DFT results

When a Zn atom (neighbours O at 1.92, 1.95 and 2.02 Å; nearest metal In at 2.84 Å; 1.87 Å from the defect) at an O vacancy (charge +1; the missing O was bonded to 3 In and 1 Zn; nearest metals In at 1.8 Å, Zn at 1.9 Å, In at 2.5 Å, In at 2.6 Å and Ga at 3.5 Å) in am-InGaZnO4 is calculated with r2SCAN (remark: a learned potential made the glass; this form is never the stable one in HSE06), the net s spin on the atom (in its PAW sphere) is 0.025 electrons, the net p spin on the atom (in its PAW sphere) is 0.036 electrons and the net d spin on the atom (in its PAW sphere) is 0.025 electrons.